Computed values

formula, space group, case, method, mean phonon thermal conductivity at 300 K from Boltzmann transport with the HSE06 hybrid functional [W/m·K], "phonon thermal conductivity κph in the direction where it is lowest, from the Boltzmann equation with HSE06 at 300 K [W/m·K]", κL anisotropy (max/min) at 300 K from the HSE06 phonon BTE, HSE06-BTE average phonon linewidth normalized by frequency at 300 K [%], wave-like tunneling fraction of κL at 300 K from the Boltzmann transport equation with HSE06 [%]
CuTaS3, #62, temperature: 300, Boltzmann equation in the hybrid HSE06, 7.02, 3.42, 4.11, 1.77, 1.32
Sc2MoO6, #150, temperature: 300, Boltzmann equation in the hybrid HSE06, 2.85, 2.84, 1.01, 4.41, 27.96
ZnAlAsS, #160, temperature: 300, Boltzmann equation in the hybrid HSE06, 17.88, 17.82, 1.01, 1.00, 1.00